- an antiparallel bilayer of CdCl2 on GaSe midway between AbbA BaC and AbbA CbA stacking, sites lettered from the bottom, anions in capitals, strained to a common lattice: HSE06-D3(BJ) on r2SCAN+rVV10 geometries (remark: not checked against measurements; sensitive to the layer spacing, which this method didn't relax) relative energy ΔE referenced to AbbA BaC stacking 15.52 meV per unit cell